DFT results

compound; space group; system; functional; result; measured
PbAgBr₃; Pm, #6; (001) plane strained biaxially by +1.2%; r2SCAN+rVV10; theoretical band gap 2.6 eV; -
gamma′-Ni₃Ti; -; -; MACE-MPA-0 (machine-learned potential); formation energy -0.5 eV/atom; Ni3Ti (P63/mmc): formation enthalpy = -140.16 kJ/mol (298 K)